- F5FrMnRb (Pmmm, orthorhombic), Cl substituting for F (5-fold site), 1/20 substitution: HSE length of lattice vector a 4.244 Å, unit cell dimension b 6.157 Å, lattice parameter c 6.758 Å, avg. dopant–NN distance 2.369 Å, change in average atomic volume 2.367 %
- AgSTeY (C2/m, monoclinic): HSE length of lattice vector a 7.833 Å, unit cell dimension b 4.524 Å, lattice parameter c 11.90 Å, density ρ 5.754 g/cc, nearest-neighbor distance averaged over all atoms 2.786 Å, mean interatomic distance between sulfur and its 7 nearest neighbouring atoms 2.980 Å
- HfZrN (P3m1): r²SCAN length of lattice vector a 3.257 Å, lattice parameter c 5.215 Å
- As2Ga4PSb (Pm, monoclinic), Se substituting for As (site 1 of 2), 1/8 substitution: r²SCAN length of lattice vector a 7.062 Å, unit cell dimension b 4.078 Å, lattice parameter c 7.028 Å, average distance from the dopant site to its 4 nearest neighbors 2.587 Å, change in average atomic volume 1.357 %
- F5InTi (Imm2, orthorhombic): GGA-PBEsol length of lattice vector a 7.616 Å, unit cell dimension b 8.923 Å, lattice parameter c 3.906 Å, density ρ 3.224 g/cc, nearest-neighbor distance averaged over all atoms 1.967 Å, minimum nearest-neighbour distance 1.830 Å
- BaGeZn, (11-20)-cut slab, with a thickness of about 9 Å: GGA-PBEsol length of lattice vector a 7.586 Å, unit cell dimension b 9.677 Å, nearest-neighbor distance averaged over all atoms 2.707 Å, thickness between the outermost atoms 6.831 Å
- CoLa4Mg (F-43m, cubic), Ni substituting for Co, 1/4 substitution: r²SCAN length of lattice vector a 14.21 Å, average distance from the dopant site to its 6 nearest neighbors 2.953 Å, change in average atomic volume 0.669 %
- GaTi2 (Cmcm, orthorhombic), Hf substituting for Ti (next to 6 Ga and 6 Ti), Hf doping level: 12.5%: r²SCAN length of lattice vector a 3.081 Å, unit cell dimension b 14.06 Å, lattice parameter c 4.576 Å, average distance from the dopant site to its 12 nearest neighbors 2.918 Å, change in average atomic volume 2.684 %
- Sb4Te3 (R-3m, rhombohedral), Ge substituting for Sb (6-fold site), 1/28 substitution: r²SCAN length of lattice vector a 4.296 Å, lattice parameter c 43.50 Å, average distance from the dopant site to its 6 nearest neighbors 3.039 Å, change in average atomic volume -0.717 %
- C2Hf4N3Ti (Immm, orthorhombic): r²SCAN length of lattice vector a 3.203 Å, unit cell dimension b 4.530 Å, lattice parameter c 15.98 Å, density ρ 11.86 g/cc, nearest-neighbor distance averaged over all atoms 2.241 Å, minimum nearest-neighbour distance 2.205 Å
- Sr3InO (Pm-3m), Cd substituting for In, 1 in 8: r²SCAN length of lattice vector a 5.204 Å, average distance from the dopant site to its 12 nearest neighbors 3.713 Å, change in average atomic volume 0.043 %
- Pb4S5Sn (R-3m, rhombohedral): GGA-PBEsol length of lattice vector a 4.151 Å, lattice parameter c 50.84 Å, density ρ 7.276 g/cc, nearest-neighbor distance averaged over all atoms 2.927 Å, minimum nearest-neighbour distance 2.886 Å
- ZrTi2V3C6 (C2/m), Mo substituting for Ti, 1 in 4: r²SCAN length of lattice vector a 15.80 Å, unit cell dimension b 3.047 Å, lattice parameter c 5.276 Å, average distance from the dopant site to its 6 nearest neighbors 2.179 Å, change in average atomic volume 0.133 %
- SrBi2O6 (P-31m), Co substituting for Bi, 1 in 6: HSE length of lattice vector a 5.429 Å, lattice parameter c 5.387 Å, average distance from the dopant site to its 6 nearest neighbors 1.843 Å, change in average atomic volume -4.118 %
- BaCuScSe3 (P2_1/m, monoclinic), Bi substituting for Se (next to 1 Cu and 2 Sc), 1/12 substitution: r²SCAN length of lattice vector a 8.613 Å, unit cell dimension b 4.050 Å, lattice parameter c 9.311 Å, average distance from the dopant site to its 3 nearest neighbors 2.833 Å, change in average atomic volume 2.339 %
- Co12NbTaTi2 (P4/mmm, tetragonal): r²SCAN length of lattice vector a 7.145 Å, lattice parameter c 3.568 Å
- B1 cadmium selenide, Hf substituting for Cd, Hf doping level: 12.5%: r²SCAN length of lattice vector a 5.718 Å, average distance from the dopant site to its 6 nearest neighbors 2.727 Å, change in average atomic volume 1.728 %
- HfNi6Sb (P4/mmm): r²SCAN length of lattice vector a 3.699 Å, lattice parameter c 7.341 Å, density ρ 10.79 g/cc, nearest-neighbor distance averaged over all atoms 2.606 Å, mean interatomic distance between hafnium and its 12 nearest neighbouring atoms 2.609 Å
- Hf3TiSe5Te3 (P3m1), Sb substituting for Se (site 5 of 5), 5% Sb: r2SCAN+D3(BJ) length of lattice vector a 3.771 Å, lattice parameter c 25.70 Å, average distance from the dopant site to its 3 nearest neighbors 2.887 Å, change in average atomic volume 0.103 %
- NpN (Fm-3m), Y substituting for Np, 1 in 16: GGA-PBEsol length of lattice vector a 4.798 Å, average distance from the dopant site to its 6 nearest neighbors 2.418 Å, change in average atomic volume 0.296 %
- InNa2S4Tl (P2/m, monoclinic): r²SCAN length of lattice vector a 6.712 Å, unit cell dimension b 3.869 Å, lattice parameter c 7.023 Å
- RuTe2Zr6 (P31m, trigonal), Br substituting for Te, 1/6 substitution: r²SCAN length of lattice vector a 7.860 Å, lattice parameter c 3.616 Å, average distance from the dopant site to its 9 nearest neighbors 2.998 Å, change in average atomic volume -0.840 %
- AsGa5InN5 (Cm, monoclinic): r²SCAN length of lattice vector a 12.56 Å, unit cell dimension b 3.361 Å, lattice parameter c 8.077 Å
- Ga4InP2Sb3 (Cm, monoclinic), Sn substituting for Sb (next to 2 Ga and 2 In), 1/9 substitution: r²SCAN length of lattice vector a 7.230 Å, unit cell dimension b 21.28 Å, lattice parameter c 4.115 Å, average distance from the dopant site to its 4 nearest neighbors 2.691 Å, change in average atomic volume -0.513 %